{"formula": "GeO2 on (001) germanium", "case": "Ge atom (bonded to 4 O at 1.71 to 1.85 Å; 2.3 Å from the defect's centre; 3.3 Å into the amorphous GeO2 from the interface) at interstitial H (charge +1; 1.7 Å into the amorphous GeO2 from the interface) in a stack", "xc": "HSE06 ΔSCF", "remark": "atoms' shifts narrowly missed their lab check; one small model of the interface", "core-level Ge 2p binding-energy shift (relative to the same atom without the defect) [eV]": 1.15}
{"formula": "pseudomorphic Si0.5Ge0.5/Si(001)", "case": "Ge atom (bonded to 4 Si at 2.39 to 2.40 Å; 3.9 Å from the defect's centre; 0.7 Å into the Si0.5Ge0.5 from the interface) at a Si vacancy (charge 0; 3.5 Å into the Si0.5Ge0.5 from the interface) in a stack", "xc": "PBEsol ΔSCF on HSE06 geometries", "remark": "atoms' shifts narrowly missed their lab check; one small model of the interface", "core-level Ge 2p binding-energy shift (relative to the same atom without the defect) [eV]": -0.13, "initial-state part of the Ge 2p shift (relative to the same atom without the defect) [eV]": -0.07, "final-state (screening) part of the Ge 2p shift (relative to the same atom without the defect) [eV]": -0.06}
{"formula": "SiO2 on Si0.75Ge0.25(001) strained to Si", "case": "Ge atom (bonded to 3 Si at 2.36 to 2.37 Å and 1 Ge at 2.43 Å; 4.5 Å from the defect's centre; 7.7 Å into the Si0.75Ge0.25 from the other interface) at interstitial H (charge -1; 8.9 Å into the Si0.75Ge0.25 from the interface) in a stack", "xc": "HSE06 ΔSCF", "remark": "atoms' shifts narrowly missed their lab check; one small model of the interface; the alloy is an ordered stand-in", "core-level Ge 2p binding-energy shift (relative to the same atom without the defect) [eV]": -0.28}
{"formula": "4H-CSi", "case": "complex formed by substitutional fluorine on the carbon site and substitutional germanium on the silicon site, 4H polytype, charge -1, on the C site with 4 Si at 1.88 to 1.90 Å and the Si site with 4 C at 1.88 to 1.89 Å, atom: Ge with 3 C at 1.95 to 2.06 Å and 1 F at 2.48 Å, part of the defect", "xc": "PBEsol ΔSCF on r²SCAN geometries", "remark": "such values missed their lab check", "core-level Ge 2p binding-energy shift (relative to Ge on Si's site at charge 0) [eV]": -0.86}
{"formula": "α-quartz GeO2", "case": "complex formed by substitutional fluorine on the oxygen site and a vacant germanium site, charge -3, atom: Ge with 1 F at 1.72 Å and 3 O at 1.74 to 1.75 Å, 1.7 Å from the defect", "xc": "r²SCAN ΔSCF", "remark": "such values missed their lab check; an unsure alignment", "core-level Ge 2p binding-energy shift (relative to the perfect crystal) [eV]": -0.87, "initial-state part of the Ge 2p shift (relative to the perfect crystal) [eV]": -1.04}
{"formula": "Al2O3 on Ge(001)", "case": "Ge atom (bonded to 1 O at 1.84 Å and 3 Ge at 2.49 to 2.55 Å; 0.0 Å from the defect's centre; 0.3 Å into the Ge from the interface) at a Ge dangling bond (backed by three Ge) (charge +1; 0.3 Å into the Ge from the interface) in a stack", "xc": "r²SCAN ΔSCF on HSE06 geometries", "remark": "atoms' shifts narrowly missed their lab check; one small model of the interface; includes a wider rearrangement of the stack; a final state kept from drawing electrons into an empty level", "core-level Ge 2p binding-energy shift (relative to the mean line inside the Ge without the defect) [eV]": 0.73}
{"formula": "corundum (Al2O3)", "case": "complex formed by substitutional gallium on the aluminum site and substitutional germanium on the aluminum site, charge +1, atom: Ge with 6 O at 1.86 to 1.95 Å, part of the defect", "xc": "HSE06 ΔSCF on r²SCAN geometries", "remark": "such values missed their lab check", "core-level Ge 2p binding-energy shift (relative to Ge on Al's site at charge +1) [eV]": -0.06}
{"formula": "AlN", "case": "complex formed by substitutional gallium on the aluminum site and substitutional germanium on the aluminum site, charge -1, atom: Ge with 3 N at 2.01 to 2.02 Å, part of the defect", "xc": "r²SCAN ΔSCF", "remark": "such values missed their lab check", "core-level Ge 2p binding-energy shift (relative to Ge on Al's site at charge +1) [eV]": -2.63, "initial-state part of the Ge 2p shift (relative to Ge on Al's site at charge +1) [eV]": -2.42, "final-state (screening) part of the Ge 2p shift (relative to Ge on Al's site at charge +1) [eV]": -0.21}